compound & space group & method & remark & result \\
\hline
1T-NbTe$_{2}$ & - & r2SCAN+rVV10 & the magnetic order is undecided & site magnetic moment (max.) 0.21 μ_B; saturation magnetic polarisation J$_{s}$ 0.00 T; abs((N_↑ − N_↓)/(N_↑ + N_↓)) at E$_{F}$ 0.00 %; energy of the lowest non-ferromagnetic order relative to the ferromagnetic state -2 meV per magnetic atom \\
Ca$_{6}$MoO$_{8}$ & Fm-3m, cubic & r2SCAN+rVV10 & - & site magnetic moment (max.) 1.05 μ_B; saturation magnetic polarisation J$_{s}$ 0.00 T \\
Na$_{2}$BaCuV$_{2}$O$_{8}$ & C2/c, monoclinic & r²SCAN & - & site magnetic moment (max.) 0.68 μ_B; saturation magnetic polarisation J$_{s}$ 0.00 T; energy of the lowest non-ferromagnetic order relative to the ferromagnetic state -1 meV per magnetic atom \\
CaFe$_{5}$As$_{3}$ & P2$_{1}$/m, monoclinic & r²SCAN & - & site magnetic moment (max.) 3.15 μ_B; saturation magnetic polarisation J$_{s}$ 0.31 T; abs((N_↑ − N_↓)/(N_↑ + N_↓)) at E$_{F}$ 15 %; energy of the lowest non-ferromagnetic order relative to the ferromagnetic state -56 meV per magnetic atom \\
MgNi$_{2}$O$_{3}$ & Immm, orthorhombic & r²SCAN & - & site magnetic moment (max.) 1.59 μ_B; saturation magnetic polarisation J$_{s}$ 0.00 T; energy of the lowest non-ferromagnetic order relative to the ferromagnetic state -118 meV per magnetic atom \\
monoclinic NiCo$_{2}$Se$_{4}$ & - & r²SCAN & - & site magnetic moment (max.) 0.93 μ_B; saturation magnetic polarisation J$_{s}$ 0.00 T; abs((N_↑ − N_↓)/(N_↑ + N_↓)) at E$_{F}$ 0.00 %; energy of the lowest non-ferromagnetic order relative to the ferromagnetic state -41 meV per magnetic atom \\
Ca$_{2}$MnF$_{6}$ & P4$_{2}$/mnm, tetragonal & r2SCAN+U & the magnetic order is undecided & site magnetic moment (max.) 4.29 μ_B; saturation magnetic polarisation J$_{s}$ 0.43 T; energy of the lowest non-ferromagnetic order relative to the ferromagnetic state 0.0 meV per magnetic atom \\
MnNiSi$_{2}$ & P2$_{1}$, monoclinic & r²SCAN & - & site magnetic moment (max.) 1.69 μ_B; saturation magnetic polarisation J$_{s}$ 0.00 T; abs((N_↑ − N_↓)/(N_↑ + N_↓)) at E$_{F}$ 0.00 %; energy of the lowest non-ferromagnetic order relative to the ferromagnetic state -29 meV per magnetic atom \\
Lu$_{3}$Co$_{11}$B$_{4}$ & P6/mmm, hexagonal & r²SCAN & the magnetic order is undecided & site magnetic moment (max.) 1.96 μ_B; saturation magnetic polarisation J$_{s}$ 0.60 T; abs((N_↑ − N_↓)/(N_↑ + N_↓)) at E$_{F}$ 55 %; energy of the lowest non-ferromagnetic order relative to the ferromagnetic state 2 meV per magnetic atom \\
FeTa$_{2}$S$_{6}$ & P1, triclinic & r2SCAN+U & - & site magnetic moment (max.) 3.51 μ_B; saturation magnetic polarisation J$_{s}$ 0.00 T; energy of the lowest non-ferromagnetic order relative to the ferromagnetic state -4 meV per magnetic atom \\
Mn$_{3}$Fe$_{13}$ & Amm2, orthorhombic & r²SCAN & - & site magnetic moment (max.) 3.53 μ_B; saturation magnetic polarisation J$_{s}$ 2.21 T; abs((N_↑ − N_↓)/(N_↑ + N_↓)) at E$_{F}$ 47 %; energy of the lowest non-ferromagnetic order relative to the ferromagnetic state -9 meV per magnetic atom \\
BiTi$_{8}$O$_{7}$ & Cmmm, orthorhombic & r²SCAN & the magnetic order is undecided & site magnetic moment (max.) 0.33 μ_B; saturation magnetic polarisation J$_{s}$ 0.00 T; abs((N_↑ − N_↓)/(N_↑ + N_↓)) at E$_{F}$ 0.00 %; energy of the lowest non-ferromagnetic order relative to the ferromagnetic state -1 meV per magnetic atom \\